## chalcopyrite CdSnSb₂
r²SCAN+rVV10 results
Cd-4d N(E_F) per eV per Cd atom: 0.00
Sn-5s N(E_F) per eV per Sn atom: 0.00
Sn-5p N(E_F) per eV per Sn atom: 0.00
Sb-5s N(E_F) per eV per Sb atom: 0.00
Sb-5p N(E_F) per eV per Sb atom: 0.002

## C₆H₁₂O₄S (space group No. 4)
r²SCAN+rVV10 results
electron effective mass m_n* (density of states): 1.7 m₀
electron effective density of states (Nc) at room temperature: 5.5e+19 per cm³
energy difference between the first and second conduction bands: 0.61 eV
hole effective mass m_h*: 5.6 m₀
hole density-of-states effective mass: 5.9 m₀
N_V (300 K): 3.6e+20 per cm³

## TmPtAs (space group No. 194)
r2SCAN meta-GGA results
ρλ along the worst axis: 46.0 ×10⁻¹⁶ Ω m²

## CaTaB₄ (space group No. 191)
r2SCAN meta-GGA results
Drude plasma energy ħΩ_p: 4.57 eV
square root of the mean-square Fermi velocity: 5.20 ×10⁵ m/s
product of resistivity and mean free path: 13.3 ×10⁻¹⁶ Ω m²
smallest principal plasma frequency: 3.38 eV
maximum plasma frequency: 5.07 eV
best-axis ρλ: 11.3 ×10⁻¹⁶ Ω m²

## CsTi₂Br₇ (space group No. 11)
r²SCAN+U+rVV10 results
electric field gradient V_zz at Cs: 1.12 ×10²¹ V/m²
EFG asymmetry parameter η at the Cs site: 0.71
magnitude of the Cs quadrupole coupling constant: 0.093 MHz
max. NQR freq. (Cs): 0.019 MHz
electric field gradient V_zz at Ti: 6.31 ×10²¹ V/m²
EFG asymmetry parameter η at the Ti site: 0.02

## NiPt5 (space group Cmmm)
r2SCAN meta-GGA results
remark: elastically unstable
density ρ: 19.2 g/cm3

## Mg4Pd5Sb4 (space group R3m)
r2SCAN meta-GGA results
B_0: 96 GPa

## CaCu8Zn3 (space group P3m1)
r2SCAN meta-GGA results
Ca-3d N(E_F) per eV per Ca atom: 0.34
Cu-3d N(E_F) per eV per Cu atom: 0.082
Zn-3d N(E_F) per eV per Zn atom: 0.006

## ScZr₂Fe (space group No. 71)
r2SCAN meta-GGA results
modulus of rigidity: 50.3 GPa
Young modulus: 127 GPa
lateral contraction ratio ν: 0.26
density ρ: 5.91 g/cm3
B: 89.7 GPa
universal elastic anisotropy index: 0.11

## Mn₂PdI₆ (space group No. 162)
r²SCAN+U+rVV10 shifted to the HSE06 gap results
calculated E_onset − E_g: 0.06 eV
direct-transition absorption onset at α = 10 × 10⁴ cm⁻¹: 1.72 eV
direct absorption coefficient at 589 nm: 1.1 per μm
ideal solar cell efficiency η (thickness L = 0.5 μm, direct absorption): 25.0 %

## V₂O₅ (space group No. 55)
r²SCAN shifted to the HSE06 gap results
refractive index along the a axis at 589 nm: 2.26
refractive index along the b axis at 589 nm: 2.54
c-axis refractive index at 589 nm: 2.60
experiment: V2O5 (Pmmn): refractive index 2.42

## Sc₄IrZn₂Al (space group No. 166)
r2SCAN meta-GGA results
bare conduction-electron plasma energy E_p: 3.09 eV
unscreened plasma energy (minimum over polarisation directions): 2.94 eV
lowest plasmon excitation energy: 13.62 eV
total solar absorptance of an opaque surface: 46 %
visible light transmittance of a 10 nm film: 26 %
bandwidth of hyperbolic dispersion: 0.00 eV